compound & space group & functional & remark & energy relative to the P3221 structure [meV/atom] \\
\hline
stishovite (SiO2) & P42/mnm & DFT (LDA) & doubtful: it includes the strain energy of another functional's geometry & 5.68 \\